{"compound": "TiOBr", "space_group": "Pmmn, #59", "system": "nanosheet, 2 layers", "method": "rev-vdW-DF2", "work function φ [eV]": 5.05}
{"compound": "BiSb3Se2Te4", "space_group": "Cm", "system": "neutral Sb-on-Se antisite (6-fold site), 30-atom cell", "method": "PBE+D3", "remark": "doubtful", "total magnetic moment per cell [μB]": 0.000, "largest local spin magnetic moment μ_spin [μB]": 0.000}
{"compound": "KO4Br(001) surface", "space_group": "I41/a, #88", "system": "13.0 Å film", "method": "PBEsol", "VBM depth below vacuum [eV]": 7.60}
{"compound": "TiZrSi2(100) surface", "space_group": "Pmn21, #31", "system": "3.7 Å film", "method": "PET-OMat-S (machine-learned potential)", "surface energy per unit area [J m⁻²]": 1.85}
{"compound": "NiTiSi4(11-20) surface", "space_group": "R-3m, #166", "system": "9.1 Å film", "method": "LDA", "surface energy per unit area [J m⁻²]": 1.77}
{"compound": "ReMoW2S8", "system": "nanosheet", "method": "PBEsol", "unit-cell edge length a [Å]": 3.145, "unit cell dimension b [Å]": 10.83, "average nearest-neighbour interatomic distance [Å]": 2.392, "distance between the outermost atomic planes [Å]": 3.180, "average distance from S to its 3 nearest neighbors [Å]": 2.395}
{"compound": "MgSi2", "space_group": "R-3m, #166", "method": "PBEsol", "unit-cell edge length a [Å]": 3.717, "c-axis lattice parameter [Å]": 14.27}
{"compound": "MgGeN2", "space_group": "R3m", "method": "PET-OMat-S (machine-learned potential)", "formation enthalpy [eV per atom]": -0.43}
{"compound": "InSn", "space_group": "C2/m", "system": "(010) surface, 6.6 Å film", "method": "PBEsol", "average nearest-neighbour interatomic distance [Å]": 3.091, "z_max − z_min of the slab's atomic positions [Å]": 4.531, "separation of the closest pair of atoms [Å]": 3.042}
{"compound": "Ge3Si(11-20) surface", "space_group": "P3m1, #156", "system": "11.8 Å film, hydrogen-capped", "method": "PBEsol", "theoretical lowest direct band-gap energy E_dir [eV]": 1.062}
{"compound": "PbTaS2", "space_group": "P63/mmc, #194", "method": "LDA", "unit-cell edge length a [Å]": 3.299, "c-axis lattice parameter [Å]": 17.62, "density ρ [g/cm³]": 9.043, "average nearest-neighbour interatomic distance [Å]": 2.552, "separation of the closest pair of atoms [Å]": 2.446, "experimental value": "a = 3.32 Å (hexagonal)"}
{"compound": "GaIn2P3(100) surface", "space_group": "Imm2, #44", "system": "6.0 Å film", "method": "HSE06@PBE", "electron affinity χ [eV]": 4.50}
{"compound": "normal spinel Ga2MgO4", "system": "neutral Mg on the Ga site (Mg(Ga)), 28-atom cell, from the pure elements", "method": "revPBE", "remark": "doubtful: it includes the strain energy of another functional's geometry", "formation energy [eV]": 0.55}
{"compound": "GaInN2", "space_group": "C2/m, #12", "method": "PBE", "V/N [Å^3/atom]": 11.4}
{"compound": "AlSc3N4", "space_group": "Cmmm, #65", "method": "r2SCAN", "unit-cell edge length a [Å]": 6.217, "unit cell dimension b [Å]": 8.850, "c-axis lattice parameter [Å]": 3.117}
{"compound": "AlBN2(010) surface", "space_group": "Cm, #8", "system": "8.2 Å film", "method": "PBE", "average nearest-neighbour interatomic distance [Å]": 1.571, "z_max − z_min of the slab's atomic positions [Å]": 7.032, "separation of the closest pair of atoms [Å]": 1.441}
{"compound": "γ-TeO2(010) surface", "system": "5.1 Å film", "method": "PBE", "average nearest-neighbour interatomic distance [Å]": 1.874, "z_max − z_min of the slab's atomic positions [Å]": 4.330, "separation of the closest pair of atoms [Å]": 1.810}
{"compound": "NiPdSi2(010) surface", "space_group": "Pmc21, #26", "system": "11.7 Å film", "method": "PET-OMat-S (machine-learned potential)", "surface energy per unit area [J m⁻²]": 1.52}
{"compound": "Nb2LiNaBr12", "space_group": "Pc, #7", "method": "HSEsol", "theoretical max. energy gap near EF [eV]": 2.323, "theoretical E_gap (HOMO-LUMO) [eV]": 2.323}
{"compound": "MoNb2N3(100) surface", "space_group": "Cmcm, #63", "system": "8.8 Å film", "method": "LDA", "N(E) within ~0.2 eV of EF [states/eV per atom]": 0.617}
{"compound": "PbSnSi2", "space_group": "P3m1, #156", "method": "LDA", "alloy formation enthalpy from the P3m1 parent compounds SnSi3 and SnPb3 [meV/atom]": 121.1}
{"compound": "PbSi2Ge3(010) surface", "space_group": "Imm2, #44", "system": "18.3 Å film", "method": "r2SCAN", "remark": "doubtful: it includes the strain energy of another functional's geometry", "surface energy per unit area [J m⁻²]": 1.14}
{"compound": "Sn2CGe(11-20) surface", "space_group": "P3m1, #156", "system": "7.9 Å film", "method": "PBEsol", "VBM depth below vacuum [eV]": 4.43}
{"compound": "ε-TaN(10-10) surface", "space_group": "P-62m, #189", "system": "6.0 Å film", "method": "PBE", "surface energy per unit area [J m⁻²]": 3.26}
{"compound": "alpha-quartz BeF2", "space_group": "P3121", "system": "(0001) surface, 7.0 Å film", "method": "PBEsol", "theoretical lowest direct band-gap energy E_dir [eV]": 7.052}
{"compound": "KZnBi", "space_group": "P4/nmm", "method": "PBEsol", "formation enthalpy [eV per atom]": -0.22}
{"compound": "GaIn3Sb4", "space_group": "P-43m, #215", "method": "WC", "modulus of rigidity (Hill average) [GPa]": 21.52, "isotropic Young's modulus in the Voigt–Reuss–Hill (VRH) scheme [GPa]": 55.67, "highest zone-center phonon frequency of the computed cell [cm^-1]": 195.0, "alloy formation enthalpy from the F-43m parent compounds InSb and GaSb [meV/atom]": 9.507, "νH": 0.294, "empirical-model Hv [GPa]": 3.249}
{"compound": "AlTaTiC", "space_group": "P-3m1, #164", "system": "Ga-for-Al substitution (Ga(Al)), 1 in 8", "method": "PBEsol", "N(E) within ~0.4 eV of EF [states/eV per atom]": 0.324}
{"compound": "Ga5AlAs6", "space_group": "P31m, #157", "method": "HSE06", "remark": "doubtful: it includes the strain energy of another functional's geometry", "alloy formation enthalpy from the P63mc parent compounds GaAs and AlAs [meV/atom]": 1.043}
{"compound": "MoSTe", "space_group": "R3m", "system": "sheet, 1 layer", "method": "LDA", "formation enthalpy [eV per atom]": -0.60}
{"compound": "InAl3P2As2", "space_group": "Pm", "system": "Si substituting for P (next to 3 Al and 1 In), under +2.4% of biaxial strain in the (001) plane ({0001} on the underlying hexagonal axes), 1 in 8", "method": "r2SCAN", "remark": "doubtful: the moment doesn't fit the electron count, so bands are partly filled on this k-mesh", "total magnetic moment per cell [μB]": 0.689, "largest local spin magnetic moment μ_spin [μB]": 0.083}
{"compound": "Al2Ga2InAs5(11-20) surface", "space_group": "R3m, #160", "system": "8.2 Å film", "method": "r2SCAN", "remark": "doubtful: it includes the strain energy of another functional's geometry", "surface energy per unit area [J m⁻²]": 0.69}